Computed values

Formula & Space group & Theory & Cell volume per atom [Å³ per atom] \\
\hline
La2ScBiO6 & Fm-3m & MACE-MPA-0 (machine-learned potential) & 15.4 \\